{"compound": "Cu3Zn", "space_group": "C2/m, No. 12", "system": "neutral vacancy on the copper sublattice (site 2 of 3), 32-atom host supercell", "method": "DFT-PBEsol", "N(E) within ~0.4 eV of EF [states/eV per atom]": 0.270}
{"compound": "Ge5Si2C9", "space_group": "P1, No. 1", "method": "DFT (r2SCAN)", "N(E) within ~0.4 eV of EF [states/eV per atom]": 0.155}
{"compound": "MgVRu2", "space_group": "P4/mmm", "method": "r²SCAN+rVV10", "N(E) within ~0.4 eV of EF [states/eV per atom]": 0.675}
{"compound": "ZrNiB4", "space_group": "Cmmm, No. 65", "method": "DFT (r2SCAN)", "N(E) within ~0.4 eV of EF [states/eV per atom]": 0.293}